DFT results

| crystal | space group | functional | slope of Eg(T) at 300 K from lattice expansion alone [meV/K] | thermal-expansion term of the zero-point band-gap renormalisation [meV] | thermal expansion (TE) correction to the static-lattice bandgap at 300 K [meV] |
|---|---|---|---|---|---|
| BaCa2MgSi2O8 | P-3 | r²SCAN | -0.26 | -65 | -116 |